DFT results

a bilayer of GaSe-type GaInS2 (S-Ga-In-S from the bottom) on GaSe in AbbA CbbC stacking, sites lettered from the bottom, anions in capitals, strained to a common lattice by HSE06 on r²SCAN+rVV10 geometries (remark: not checked against measurements) -> calculated band gap 2.24 eV